Computed values

When Hf2ZrNbO8 (hafnium zirconium niobium oxide) in Pmm2 (-2% biaxial strain in the (001) plane) is calculated with PET-OMAD-S (machine-learned potential), the energy relative to the unstrained cell is 16.10 meV/atom and the mean in-plane stress, positive in tension is -12.01 GPa.
We ran GGA-PBE on HfTiO4 (hafnium titanium oxide) in P2/c (+1% uniaxial strain along [001], other dimensions held) and found that its energy relative to the unstrained cell is 1.034 meV/atom and its uniaxial stress, positive in tension is 3.228 GPa.
We ran PET-OMat-S (machine-learned potential) on PbZrO3 in Amm2 (+1.5% uniaxial strain along [010], other dimensions held) and found that its energy relative to the unstrained cell is 2.334 meV/atom and its uniaxial stress, positive in tension is 3.233 GPa.
We ran MACE-MPA-0+D3(BJ) (machine-learned potential) on CdZnSn2O6 (cadmium zinc tin oxide) in R3 (+3% biaxial strain in the (10-10) plane) and found that its energy relative to the unstrained cell is 12.33 meV/atom and its mean in-plane stress, positive in tension is 4.701 GPa.
When HfTi4N5 (hafnium titanium nitride) in I4/m (-4.5% biaxial strain in the (100) plane) is calculated with PET-OMat-S (machine-learned potential), the energy relative to the unstrained cell is 82.26 meV/atom and the mean in-plane stress, positive in tension is -31.78 GPa.
We ran GFN1-xTB (tight binding) on RhCo3Si4 (rhodium cobalt silicide) in R3 (+2.4% biaxial strain in the (0001) plane, other dimensions held) and found that its energy relative to the unstrained cell is 15.88 meV/atom and its mean in-plane stress, positive in tension is 8.102 GPa.
When a freestanding sheet of Sb2S3 (+4.8% uniaxial strain along a shortest lattice vector) is calculated with LDA, the energy relative to the unstrained cell is 13.48 meV/atom and the uniaxial stress, positive in tension is 3.453 N/m.
We ran GGA-PBEsol on half-Heusler YPtSb (+2% biaxial strain in the (001) plane) and found that its energy relative to the unstrained cell is 10.66 meV/atom and its mean in-plane stress, positive in tension is 3.586 GPa.